Simulation summary

formula, space group, system, experiment, functional, result
monoclinic Mn₂Ni₃Si₃, P2₁/m, -, -, r2SCAN meta-GGA, density ρ 6.39 g/cm^3; energy above the convex hull of competing phases 43 meV/atom; E_coh 4.78 eV atom⁻¹; density of states at the Fermi energy 0.30 per eV per atom
monoclinic TcNiSi₂, P2₁, -, -, r2SCAN meta-GGA, density ρ 7.16 g/cm^3; energy above the convex hull of competing phases 75 meV/atom; E_coh 5.54 eV atom⁻¹; density of states at the Fermi energy 0.41 per eV per atom
cubic K₃BaNb₄O₁₂, Im3̄m, -, -, r2SCAN meta-GGA, density ρ 5.21 g/cm^3; energy above the convex hull of competing phases 0 meV/atom; E_coh 6.10 eV atom⁻¹; density of states at the Fermi energy 0.15 per eV per atom
Sc4MoN4, P4/nmm, -, -, r2SCAN meta-GGA, density ρ 5.14 g/cm^3; energy above the convex hull of competing phases 41 meV/atom; E_coh 6.44 eV atom⁻¹; density of states at the Fermi energy 0.19 per eV per atom
MnAlSi2, Pmma, -, -, r2SCAN meta-GGA, density ρ 4.04 g/cm^3; energy above the convex hull of competing phases 175 meV/atom; E_coh 4.10 eV atom⁻¹; density of states at the Fermi energy 0.14 per eV per atom
orthorhombic MnCoP₂, Pmc2₁, -, -, r2SCAN meta-GGA, density ρ 6.25 g/cm^3; energy above the convex hull of competing phases 55 meV/atom; E_coh 4.21 eV atom⁻¹; density of states at the Fermi energy 0.41 per eV per atom
tetragonal La₄YTi₄N₁₀, I4/mmm, -, -, r2SCAN meta-GGA, density ρ 6.03 g/cm^3; energy above the convex hull of competing phases 26 meV/atom; E_coh 6.27 eV atom⁻¹; density of states at the Fermi energy 0.22 per eV per atom
Na4CdOF4, I4/mmm, -, -, r2SCAN meta-GGA, density ρ 3.99 g/cm^3; energy above the convex hull of competing phases 31 meV/atom; E_coh 3.75 eV atom⁻¹
monoclinic AgZnBSe₃, P2₁, -, -, r2SCAN+rVV10, density ρ 5.78 g/cm^3; energy above the convex hull of competing phases 40 meV/atom; E_coh 3.56 eV atom⁻¹
orthorhombic LiZnMoO₄F, Pnnm, without spin polarization, -, r2SCAN meta-GGA, density ρ 3.78 g/cm^3; E_coh 4.85 eV atom⁻¹
Ag5PO4, I-42m, -, -, r2SCAN+rVV10, density ρ 7.53 g/cm^3; energy above the convex hull of competing phases 125 meV/atom; E_coh 3.96 eV atom⁻¹; density of states at the Fermi energy 0.10 per eV per atom
orthorhombic NiPd₈In₃, Fmmm, -, -, r2SCAN meta-GGA, density ρ 11.07 g/cm^3; energy above the convex hull of competing phases 37 meV/atom; E_coh 4.16 eV atom⁻¹; density of states at the Fermi energy 0.45 per eV per atom
orthorhombic La₂FeNiSi₂, Pccm, -, -, r2SCAN meta-GGA, density ρ 6.12 g/cm^3; energy above the convex hull of competing phases 35 meV/atom; E_coh 5.04 eV atom⁻¹; density of states at the Fermi energy 0.64 per eV per atom
cubic Sc₃ZrIr₄BiSb₃, P4̄3m, -, -, r2SCAN meta-GGA, density ρ 10.16 g/cm^3; energy above the convex hull of competing phases 20 meV/atom; E_coh 5.61 eV atom⁻¹; density of states at the Fermi energy 0.74 per eV per atom
orthorhombic yttrium monoaluminate, Imma, -, "YAlO3 (orthorhombic perovskite, Pnma): density 5.35 g/cm³", r2SCAN meta-GGA, density ρ 5.38 g/cm^3; energy above the convex hull of competing phases 25 meV/atom; E_coh 6.86 eV atom⁻¹
monoclinic CaAg₂HfO₄, C2/m, -, -, r2SCAN meta-GGA, density ρ 6.74 g/cm^3; energy above the convex hull of competing phases 33 meV/atom; E_coh 5.50 eV atom⁻¹
Cu3Au-type Ni₃Pt, -, -, -, r2SCAN meta-GGA, density ρ 12.97 g/cm^3; energy above the convex hull of competing phases -10 meV/atom; E_coh 4.98 eV atom⁻¹; density of states at the Fermi energy 1.28 per eV per atom
orthorhombic NiW₂O₇, Pnma, -, -, r2SCAN+U+rVV10, density ρ 7.92 g/cm^3; energy above the convex hull of competing phases 42 meV/atom
tetragonal ordered Sc₀.₈In₀.₂N, P4/nmm, -, -, r2SCAN meta-GGA, density ρ 5.21 g/cm^3; energy above the convex hull of competing phases 41 meV/atom; E_coh 5.97 eV atom⁻¹
tetragonal iron monoxide, P4₂/mmc, -, "FeO (wüstite, NaCl type, Fm-3m): density 5.7 g/cm³ (iron-deficient Fe1-xO)", r2SCAN+U, density ρ 4.85 g/cm^3; energy above the convex hull of competing phases 78 meV/atom
orthorhombic Ba₂CaRuSb₃, Cmce, -, -, r2SCAN meta-GGA, density ρ 5.22 g/cm^3; energy above the convex hull of competing phases 190 meV/atom; E_coh 3.71 eV atom⁻¹
tetragonal BaVC, P4/nmm, -, -, r2SCAN meta-GGA, density ρ 4.16 g/cm^3; energy above the convex hull of competing phases 101 meV/atom; E_coh 5.09 eV atom⁻¹; density of states at the Fermi energy 0.51 per eV per atom
monoclinic dititanium trioxide, C2/c, -, "Ti2O3 (trigonal, R-3c): density 4.6 g/cm³", r2SCAN+U, density ρ 4.40 g/cm^3; energy above the convex hull of competing phases 6 meV/atom
tetragonal Cs₃MnI₅, I4/mcm, -, -, r2SCAN+U+rVV10, density ρ 4.34 g/cm^3; energy above the convex hull of competing phases 0 meV/atom